{"compound": "KNbO3/CaTiO3 on LaAl0.75Lu0.25O3(001)", "method": "a dielectric-dependent hybrid + SOC", "remark": "this method failed a lab check: barrier for electrons", "Ec(second layer) - Ec(first layer) [eV]": 0.872}